PET-OMAD-S (machine-learned potential) run on Zr3HfSb2P2 (space group P3m1, No. 156) finished: bulk modulus = 118 GPa
HSE06 run on Pt3Pd3Zn2 (space group Pmmm, No. 47) finished: density of states within about 0.2 eV of the Fermi energy = 0.618 states/eV per atom
BEEF-vdW run on Y2NdO4Cl (space group P4/mmm, No. 123) finished: maximum local spin moment = 2.856 μ_B
PBEsol run on Co3PdGe4 (space group C2/m) finished: ΔHf = -0.3 eV per atom
PBEsol run on Zr6SiSb2 (space group P-62m) finished: calculated energy band gap = 0.0 eV
PBEsol run on SrOsFeO6 (space group P-31m) (remark: not the ground state) finished: ΔHf = -1.6 eV per atom
HSE06 run on Pb2CdSnTe4 (space group R3m) finished: a-axis length = 4.509 angstrom, c = 43.95 angstrom, theoretical density = 7.441 g/cm3, mean distance to the closest neighbouring atom = 3.131 angstrom, minimum distance from Cd to its nearest neighbors = 3.013 angstrom, distance from cadmium to the furthest atom in its first coordination sphere = 3.157 angstrom
vdW-DF run on Nb2Pt2S6TeSe (space group Cm) finished: calculated energy band gap = 0.0 eV